Computed values

With transition-state theory on optB88-vdW//r2SCAN+rVV10, we obtain for the reaction O-H* + MoO2Cl2 → O-MoO2Cl* + HCl at a full inhibitor layer of trimethoxy(propyl)silane (bound by Si(nPr)(OMe)3 + H* → SiC5H13O2* + CH4O; 2.0 per nm²) on amorphous TiO2 with 4.1×10¹⁴ OH/cm² (A = 1.46 nm², P = 10 Pa) (remark: not checked against measurements; from a constrained structure, not a true saddle; one patch of a glass that a learned potential made; the products lie above the transition state; with estimated vibrations) a common logarithm of the net per-site reaction rate in s⁻¹ at 250 °C, competition from other reactions ignored of 4.2, a common logarithm of the net per-site reaction rate in s⁻¹ at 400 °C, competition from other reactions ignored of 4.1 and a common logarithm of the net per-site reaction rate in s⁻¹ at 550 °C, competition from other reactions ignored of 3.8.